Computed values

Compound; Space group; Case; Theory; Remark; Isotropic HFCC for lanthanum-139 [MHz]; ¹³⁹La dipolar hyperfine term A_dip (A∥ = A_iso + 2A_dip) [MHz]
hexagonal La2O3; P-3m1; Al on La's site next to interstitial H, charge 0, spin 1/2, about C1 symmetry, nucleus: La with 7 O at 2.33 to 2.92 Å, 3.74 Å from the atom with the most spin; PBEsol on HSE06 geometries; "this charge is never the stable one; the cell is far too small for this state; the isotropic part lacks core polarization"; 56.5; 5.95